Compound	System	Method	Remark	Result
the aqueous reaction H2SO4 + Si(OH)3(OSiF(OH)2) → SiF(OH)2(OS(O)2(OH)) + Si(OH)4	undissociated molecules at 1 mol/L in pure water, no explicit solvent	PBE0-D3(BJ)/SMD//B3LYP-D4	checked against only a few measurements	ΔG of reaction (25 °C) 27.9 kJ mol⁻¹
H3PO4 + Si(OH)3(OGa(OH)2(H2O)) → Si(OH)3(OP(O)(OH)2) + Ga(OH)3(H2O) (aqueous phase)	undissociated molecules at 1 mol/L in pure water, no explicit solvent	DLPNO-CCSD(T)/CBS//B3LYP-D4 plus ωB97M-V/SMD solvation	checked against only a few measurements	ΔG of reaction (25 °C) 16.2 kJ mol⁻¹
conversion of HCl + Zr(OH)3(OZr(OH)3) to ZrCl(OH)3 + Zr(OH)4 in water	undissociated molecules at 1 mol/L in pure water, no explicit solvent	DLPNO-CCSD(T)/CBS//B3LYP-D4 plus ωB97M-V/SMD solvation	checked against only a few measurements	ΔG of reaction (25 °C) -31.0 kJ mol⁻¹
aqueous reaction H13FSi9 (SMILES F[Si]12[SiH2][SiH]3[SiH2][SiH]([SiH2][SiH]1[SiH2]3)[SiH2]2) + H2O2 → H13FOSi9 (SMILES F[Si]12O[SiH]3[SiH2][SiH]([SiH2][SiH]([SiH2]3)[SiH2]1)[SiH2]2) + H2O	undissociated molecules at 1 mol/L in pure water, no explicit solvent	PBE0-D3(BJ)/SMD//B3LYP-D4	checked against only a few measurements	ΔG of reaction (25 °C) -481.2 kJ mol⁻¹
the aqueous reaction H2O + H9N3O2Si3 (SMILES O[Si]1(O)N[SiH2]N[SiH2]N1) → Si(OH)3(NHSiH2NHSiH2NH2)	undissociated molecules at 1 mol/L in pure water, no explicit solvent	PBE0-D3(BJ)/SMD//B3LYP-D4	checked against only a few measurements	ΔG of reaction (25 °C) -30.7 kJ mol⁻¹
Si(CH3)3(OSi(OH)3) + HCl → SiCl(CH3)3 + Si(OH)4 (in water)	undissociated molecules at 1 mol/L in pure water, no explicit solvent	ωB97M-V/SMD//B3LYP-D4	checked against only a few measurements	ΔG of reaction (25 °C) -8.8 kJ mol⁻¹; change in electronic energy on reaction -5.5 kJ mol⁻¹
aqueous reaction CH3C(O)OOH + H16OSi10 (SMILES O[Si]12[SiH2][SiH]3[SiH2][SiH]([SiH2][SiH]([SiH2]3)[SiH2]1)[SiH2]2) → CH3COOH + H16O2Si10 (SMILES O[Si]12O[SiH2][SiH]3[SiH2][SiH]([SiH2][SiH]([SiH2]3)[SiH2]1)[SiH2]2)	undissociated molecules at 1 mol/L in pure water, no explicit solvent	r²SCAN-D4/SMD//B3LYP-D4	checked against only a few measurements	ΔG of reaction (25 °C) -481.6 kJ mol⁻¹
aqueous reaction H3PO4 + In(OH)2(OGa(OH)2(H2O))(H2O) → P(O)(OH)2(OIn(OH)2(H2O)) + Ga(OH)3(H2O)	undissociated molecules at 1 mol/L in pure water, no explicit solvent	DLPNO-CCSD(T)/CBS//B3LYP-D4 plus ωB97M-V/SMD solvation	checked against only a few measurements	ΔG of reaction (25 °C) -12.6 kJ mol⁻¹
conversion of H2O2 + Mo(O)2(OH)(OMo(O)2(OH)) to Mo(O)2(OH)2 + Mo(O)2(OH)(OOH) in water	undissociated molecules at 1 mol/L in pure water, no explicit solvent	r²SCAN-D4/SMD//B3LYP-D4	checked against only a few measurements	ΔG of reaction (25 °C) 7.5 kJ mol⁻¹
conversion of H2O + Si(OH)3(OHf(OH)3) to Si(OH)4 + Hf(OH)4 in water	undissociated molecules at 1 mol/L in pure water, no explicit solvent	ωB97M-V/SMD//B3LYP-D4	checked against only a few measurements	ΔG of reaction (25 °C) 15.2 kJ mol⁻¹; change in electronic energy on reaction 33.4 kJ mol⁻¹
reaction of HF with SiH4 in water to give SiH3F and H2	undissociated molecules at 1 mol/L in pure water, no explicit solvent	ωB97M-V/C-PCM//B3LYP-D4	checked against only a few measurements	ΔG of reaction (25 °C) -92.0 kJ mol⁻¹
the aqueous reaction NH2OH + SiF(NH2)2(NHSiH3) → SiF(NH2)2(ONH2) + SiH3(NH2)	undissociated molecules at 1 mol/L in pure water, no explicit solvent	DLPNO-CCSD(T)/CBS//B3LYP-D4 plus ωB97M-V/SMD solvation	checked against only a few measurements	ΔG of reaction (25 °C) -24.9 kJ mol⁻¹
reaction of HF with S(GeH3)(GeH2OH) in water to give GeH2F(OH) and SH(GeH3)	undissociated molecules at 1 mol/L in pure water, no explicit solvent	ωB97M-V/C-PCM//B3LYP-D4	checked against only a few measurements	ΔG of reaction (25 °C) -21.9 kJ mol⁻¹
the aqueous reaction H2O + Si(OH)3(OBF2) → BF2(OH) + Si(OH)4	undissociated molecules at 1 mol/L in pure water, no explicit solvent	ωB97M-V/SMD//B3LYP-D4	checked against only a few measurements	ΔG of reaction (25 °C) -15.4 kJ mol⁻¹; change in electronic energy on reaction -1.5 kJ mol⁻¹
reaction of HCl with Zr(OH)3(OZrF3) in water to give ZrF3Cl and Zr(OH)4	undissociated molecules at 1 mol/L in pure water, no explicit solvent	DLPNO-CCSD(T)/CBS//B3LYP-D4 plus ωB97M-V/SMD solvation	checked against only a few measurements	ΔG of reaction (25 °C) -0.1 kJ mol⁻¹
conversion of HF + Ge(OH)3(OGeF(OH)2) to GeF2(OH)2 + Ge(OH)4 in water	undissociated molecules at 1 mol/L in pure water, no explicit solvent	DLPNO-CCSD(T)/CBS//B3LYP-D4 plus ωB97M-V/SMD solvation	checked against only a few measurements; the continuum hydrates HF too weakly	ΔG of reaction (25 °C) -17.6 kJ mol⁻¹
reaction of SiF(NHSiH3)3 with NH2OH in water to give SiF(ONH2)(NHSiH3)2 and SiH3(NH2)	undissociated molecules at 1 mol/L in pure water, no explicit solvent	PBE0-D3(BJ)/SMD//B3LYP-D4	checked against only a few measurements	ΔG of reaction (25 °C) -14.6 kJ mol⁻¹
reaction of HF with Ge(SiH3)4 in water to give GeF(SiH3)3 and SiH4	undissociated molecules at 1 mol/L in pure water, no explicit solvent	DLPNO-CCSD(T)/CBS//B3LYP-D4 plus ωB97M-V/SMD solvation	checked against only a few measurements; the continuum hydrates HF too weakly	ΔG of reaction (25 °C) -1.6 kJ mol⁻¹
reaction of Si(CH3)4 with H2O in water to give CH4 and Si(OH)(CH3)3	undissociated molecules at 1 mol/L in pure water, no explicit solvent	r²SCAN-D4/SMD//B3LYP-D4	checked against only a few measurements	ΔG of reaction (25 °C) -103.6 kJ mol⁻¹
reaction of HF with Si(OH)2(OSiH3)(CH2CH2CF3) in water to give SiH3(OH) and SiF(OH)2(CH2CH2CF3)	undissociated molecules at 1 mol/L in pure water, no explicit solvent	r²SCAN-D4/SMD//B3LYP-D4	checked against only a few measurements; the continuum hydrates HF too weakly	ΔG of reaction (25 °C) -33.3 kJ mol⁻¹
H2O2 + In(OH)2(OInF(OH)(H2O))(H2O) → InF(OH)(OOH)(H2O) + In(OH)3(H2O) in aqueous solution	undissociated molecules at 1 mol/L in pure water, no explicit solvent	r²SCAN-D4/SMD//B3LYP-D4	checked against only a few measurements	ΔG of reaction (25 °C) 50.7 kJ mol⁻¹
the aqueous reaction H2O + Ti(NH2)3(NHTi(NH2)3) → Ti(NH2)4 + Ti(OH)(NH2)3	undissociated molecules at 1 mol/L in pure water, no explicit solvent	LC-ωPBE-D3(BJ)/SMD//B3LYP-D4	checked against only a few measurements	ΔG of reaction (25 °C) -100.4 kJ mol⁻¹
the aqueous reaction CH3COOH + SiF2(OSiH3)2 → SiF2(OSiH3)(OC(O)(CH3)) + SiH3(OH)	undissociated molecules at 1 mol/L in pure water, no explicit solvent	r²SCAN-D4/SMD//B3LYP-D4	checked against only a few measurements	ΔG of reaction (25 °C) 39.7 kJ mol⁻¹
reaction of HBr with Ge(OH)3(OSiH3) in water to give SiH3(OH) and GeBr(OH)3	undissociated molecules at 1 mol/L in pure water, no explicit solvent	ωB97M-V/C-PCM//B3LYP-D4	checked against only a few measurements	ΔG of reaction (25 °C) -24.3 kJ mol⁻¹
HBr + Al(OH)2(OAl(OH)2(H2O))(H2O) → AlBr(OH)2(H2O) + Al(OH)3(H2O) in aqueous solution	undissociated molecules at 1 mol/L in pure water, no explicit solvent	LC-ωPBE-D3(BJ)/SMD//B3LYP-D4	checked against only a few measurements	ΔG of reaction (25 °C) 1.2 kJ mol⁻¹
reaction of SiF(SiH3)3 with H2O in water to give HF and Si(OH)(SiH3)3	undissociated molecules at 1 mol/L in pure water, no explicit solvent	DLPNO-CCSD(T)/CBS//B3LYP-D4 plus ωB97M-V/SMD solvation	checked against only a few measurements; the continuum hydrates HF too weakly	ΔG of reaction (25 °C) 30.8 kJ mol⁻¹
conversion of H2O + Si(OH)3(CH(SiH3)2) to Si(OH)4 + SiH3(CH2SiH3) in water	undissociated molecules at 1 mol/L in pure water, no explicit solvent	ωB97M-V/SMD//B3LYP-D4	checked against only a few measurements	ΔG of reaction (25 °C) -91.8 kJ mol⁻¹; change in electronic energy on reaction -75.1 kJ mol⁻¹
the aqueous reaction H2SO4 + Si(OH)3(OSiF3) → SiF3(OS(O)2(OH)) + Si(OH)4	undissociated molecules at 1 mol/L in pure water, no explicit solvent	r²SCAN-D4/SMD//B3LYP-D4	checked against only a few measurements	ΔG of reaction (25 °C) 48.2 kJ mol⁻¹
reaction of H2O2 with Si(GeH3)2(SiH3)(SiH2OH) in water to give H2O and Si(GeH3)2(SiH3)(OSiH2OH)	undissociated molecules at 1 mol/L in pure water, no explicit solvent	ωB97M-V/SMD//B3LYP-D4	checked against only a few measurements	ΔG of reaction (25 °C) -501.8 kJ mol⁻¹; change in electronic energy on reaction -517.9 kJ mol⁻¹
reaction of CH3C(O)OOH with GeH(GeH3)3 in water to give CH3COOH and GeH(GeH3)2(OGeH3)	undissociated molecules at 1 mol/L in pure water, no explicit solvent	PBE0-D3(BJ)/SMD//B3LYP-D4	checked against only a few measurements	ΔG of reaction (25 °C) -320.1 kJ mol⁻¹
reaction of CH3C(O)OOH with GeF(GeH3)3 in water to give CH3COOH and GeF(GeH3)2(OGeH3)	undissociated molecules at 1 mol/L in pure water, no explicit solvent	PBE0-D3(BJ)/SMD//B3LYP-D4	checked against only a few measurements	ΔG of reaction (25 °C) -350.1 kJ mol⁻¹
reaction of HF with SiHF3 in water to give SiF4 and H2	undissociated molecules at 1 mol/L in pure water, no explicit solvent	r²SCAN-D4/SMD//B3LYP-D4	checked against only a few measurements; the continuum hydrates HF too weakly	ΔG of reaction (25 °C) -107.9 kJ mol⁻¹